Computed values

Calculations on Pbcn FeAl3Si2(001) on Pm-3m BaZrO3(100) with r2SCAN+rVV10 (remark: this method failed a lab check: work of separation) yield an interfacial work of separation of 2.15 J/m^2.
With r2SCAN+rVV10, we obtain for tungsten carbide-type MoC(10−10) with an Os(0001) overlayer an interfacial work of separation of 5.37 J/m^2, a work of adhesion Wad (at most 2γ_metal) of 5.37 J/m^2, a contact angle θ of 61.7 degrees and a film–substrate separation of 1.53 angstrom.
With r2SCAN+rVV10, we obtain for hexagonal AlN(11-20) covered by antifluorite Ir2P(110) (remark: this method failed a lab check: work of separation) an interfacial work of separation of 2.40 J/m^2.
Calculations on hexagonal Nb2AlC(0001) covered by rhombohedral Y2C(0001) with r2SCAN+rVV10 yield an interfacial work of separation of 3.06 J/m^2, a shortest film–substrate distance of 3.14 angstrom and a V_CPD of -0.784 eV.
With r2SCAN+rVV10, we obtain for monoclinic TiO(20-1) covered by cubic HfN(100) an interfacial work of separation of 1.66 J/m^2, a shortest film–substrate distance of 2.07 angstrom and a V_CPD of 0.279 eV.
With r2SCAN+rVV10, we obtain for tetragonal BiOF(001) covered by orthorhombic AlGaN2(100) [wurtzite (11-20)] an interfacial work of separation of 2.12 J/m^2, a shortest film–substrate distance of 1.81 angstrom and an interface dipole of 0.963 eV.
Calculations on Fm-3m YP(100) on Fm-3m CaS(100), fit 2 with r2SCAN+rVV10 (remark: this method failed a lab check: work of separation) yield an interfacial work of separation of 0.447 J/m^2.
With r2SCAN+rVV10, we obtain for cubic LiBr(100) covered by rock-salt LiF(100), lattice match 2 an interfacial work of separation of 0.218 J/m^2, a shortest film–substrate distance of 1.96 angstrom and an interface dipole of -1.22 eV.
Calculations on orthorhombic PbZrO3(100) covered by cubic Ag3PO4(110) with r2SCAN+rVV10 yield an interfacial work of separation of 1.19 J/m^2, a shortest film–substrate distance of 2.04 angstrom and an interface dipole of 0.162 eV.
Calculations on cubic CaO(100) covered by cubic KBr(100) with r2SCAN+rVV10 yield an interfacial work of separation of 0.260 J/m^2, a shortest film–substrate distance of 3.23 angstrom and an interface dipole of 0.199 eV.
With r2SCAN+rVV10, we obtain for cubic AlSb(110) covered by cubic NbC(100), lattice match 2 (remark: this method failed a lab check: work of separation) an interfacial work of separation of 0.854 J/m^2.
Calculations on β-YF3-type YF3(001) with a Hf(0001) overlayer with r2SCAN+rVV10 (remark: this method failed a lab check: a work of adhesion's change between two substrates) yield an interfacial work of separation of 1.33 J/m^2, a work of adhesion Wad (at most 2γ_metal) of 1.33 J/m^2 and a contact angle θ of 113 degrees.